First-principles data

## triclinic K2CuVSe2S2 (P-1), temperature: 300
r2SCAN meta-GGA results
c-axis κ_lat at 300 K from first-principles Boltzmann transport (r²SCAN): 0.40 W m⁻¹ K⁻¹